PET-MAD, by classical dynamics at 300 K gives orthorhombic Sc3Sb2Se (Immm) (temperature: 1200) a linear thermal expansion at 300 K in dynamics under a universal potential of 14.3 10⁻⁶/K.